DFT results

CrRh2Te4 (C2/m, no. 12), (100) facet, half a layer of Cr termination above 2 Te
functional: r2SCAN
magnetic moment within the atomic spheres of the uppermost Cr atoms: 3.91 μB

η-Mn3N2, (112) facet, MnN termination above Mn
functional: r2SCAN
magnetic moment within the atomic spheres of the uppermost Mn atoms: 3.75 μB

olivine Mn2GeO4, (100) facet, Mn termination above 2 O
functional: r2SCAN+U
magnetic moment within the atomic spheres of the uppermost Mn atoms: 3.86 μB

SrV2O5 (Pmmn, no. 59), (010) facet, O termination above V, O and SrO
functional: r2SCAN+U
magnetic moment within the atomic spheres of the uppermost V atoms: 0.68 μB

CaFeGaO4 (Cmcm, no. 63), (001) facet, half a layer of CaO2 termination above FeGaO2, CaO2, FeGaO2, CaO2, FeGaO2, CaO2 and FeGaO2
functional: r2SCAN+U
magnetic moment within the atomic spheres of the uppermost Fe atoms: 3.77 μB

LaFe2P2 (I4/mmm, no. 139), (101) facet, P termination above Fe
functional: r2SCAN
magnetic moment within the atomic spheres of the uppermost Fe atoms: 2.55 μB

CaNiCoF6 (P42nm, no. 102), (100) facet, 2 F termination above F
functional: r2SCAN+U
magnetic moment within the atomic spheres of the uppermost Ni atoms: 1.71 μB
magnetic moment within the atomic spheres of the uppermost Co atoms: 2.55 μB

CsCl-type GdCd (Pm-3m), (111) surface, ending in half a plane of Cd over Gd
functional: r2SCAN
magnetic moment within the atomic spheres of the uppermost Gd atoms: 7.43 μB

TiNbSn (Cmcm, no. 63), (021) facet, Sn termination above Nb
functional: r2SCAN
magnetic moment within the atomic spheres of the uppermost Ti atoms: 0.83 μB

Cs2KVF6 (R-3m), (11-20) surface, ending in 2 F over Cs2KVF2
functional: r2SCAN+U
magnetic moment within the atomic spheres of the uppermost V atoms: 1.50 μB

AlB2-type GdB2, (10-11) facet, B termination above Gd
functional: r2SCAN
magnetic moment within the atomic spheres of the uppermost Gd atoms: 7.06 μB

Cs2RbFe(CN)6 (P21/c), (001) surface, ending in N (out of CsN) over Cs (out of CsN) and C
functional: r2SCAN
magnetic moment within the atomic spheres of the uppermost Fe atoms: 0.87 μB

spinel MgCr2O4, (110) facet, half a layer of O termination above half a layer of Cr, half a layer of O and MgCrO2
functional: r2SCAN+U
magnetic moment within the atomic spheres of the uppermost Cr atoms: 2.14 μB

Ba2SmReO6 (Fm-3m, no. 225), (111) facet, half a layer of Sm termination above Ba
functional: r2SCAN
remark: 4f moments left out
magnetic moment within the atomic spheres of the uppermost Re atoms: 0.58 μB

InAlVF6 (P312, no. 149), (2-1-14) facet, F termination above InAlVF4
functional: r2SCAN+U
magnetic moment within the atomic spheres of the uppermost V atoms: 2.18 μB

Sr2GdRuO6 (P21/c, no. 14), (010) facet, O termination above O and Sr
functional: r2SCAN
magnetic moment within the atomic spheres of the uppermost Ru atoms: 1.37 μB
magnetic moment within the atomic spheres of the uppermost Gd atoms: 6.73 μB

Tm6ReO12 (R-3, no. 148), (21-34) facet, O (out of Tm6ReO12) termination above Tm6ReO11 (out of Tm6ReO12) and Tm6ReO12
functional: r2SCAN
remark: 4f moments left out
magnetic moment within the atomic spheres of the uppermost Re atoms: 0.00 μB

steedeite (NaMn2H2Si3BO11), (010) facet, O termination above 2 O
functional: r2SCAN+U
magnetic moment within the atomic spheres of the uppermost Mn atoms: 4.01 μB

Ba3CoSb2O9 (P63/mmc), (10-10) surface, ending in half a plane of Ba2Co2 over O
functional: r2SCAN+U
magnetic moment within the atomic spheres of the uppermost Co atoms: 2.36 μB

Cu2IrO5 (C2/c), (100) surface, ending in O over Cu
functional: r2SCAN
magnetic moment within the atomic spheres of the uppermost Cu atoms: 0.41 μB

Sr2CoScPO3 (P4/nmm), (001) surface, ending in O over Sr
functional: r2SCAN
magnetic moment within the atomic spheres of the uppermost Co atoms: 0.68 μB

Ni3Pt5 (P4/mmm), (104) surface, ending in Ni3Pt5 over Ni3Pt5
functional: r2SCAN
magnetic moment within the atomic spheres of the uppermost Pt atoms: 0.22 μB
magnetic moment within the atomic spheres of the uppermost Ni atoms: 1.17 μB

corundum-type V2O3 (R-3c, no. 167), (0001) facet, V termination above 3 O
functional: r2SCAN
magnetic moment within the atomic spheres of the uppermost V atoms: 0.80 μB

VO2 (P4/ncc), (001) surface, ending in VO2 over VO2
functional: r2SCAN+U
magnetic moment within the atomic spheres of the uppermost V atoms: 0.77 μB

SrMn2As2 (I4/mmm, no. 139), (001) facet, half a layer of Sr termination above As
functional: r2SCAN
remark: The ionisation energy lies outside the usual range, so it may be wrong
magnetic moment within the atomic spheres of the uppermost Mn atoms: 3.88 μB

MgNi2O3(O2) (Cmcm, no. 63), (010) facet, MgO2 termination above O
functional: r2SCAN
magnetic moment within the atomic spheres of the uppermost O atoms: 0.44 μB
magnetic moment within the atomic spheres of the uppermost Ni atoms: 1.30 μB

MnFe2Ge2 (Pmma, no. 51), (100) facet, half a layer of MnFe termination above FeGe2
functional: r2SCAN
magnetic moment within the atomic spheres of the uppermost Mn atoms: 4.01 μB
magnetic moment within the atomic spheres of the uppermost Fe atoms: 2.86 μB

MnN (F-43m, no. 216), (110) facet, MnN termination above MnN
functional: r2SCAN
magnetic moment within the atomic spheres of the uppermost Mn atoms: 2.42 μB

AlVO3 (P-1, no. 2), (010) facet, O termination above Al
functional: r2SCAN+U
magnetic moment within the atomic spheres of the uppermost V atoms: 1.36 μB

Pd3Pt2Ag (P4/mmm, no. 123), (100) facet, half a layer of Pt2Ag termination above 3 Pd
functional: r2SCAN
magnetic moment within the atomic spheres of the uppermost Pd atoms: 0.00 μB

Fe2O(SO4)2 (C2/m), (10-1) surface, ending in O over FeO2
functional: r2SCAN+U
magnetic moment within the atomic spheres of the uppermost Fe atoms: 3.71 μB

cubic double perovskite Sr2CrReO6, (111) facet, half a layer of Cr termination above SrO3
functional: r2SCAN
magnetic moment within the atomic spheres of the uppermost Cr atoms: 2.13 μB
magnetic moment within the atomic spheres of the uppermost Re atoms: 0.49 μB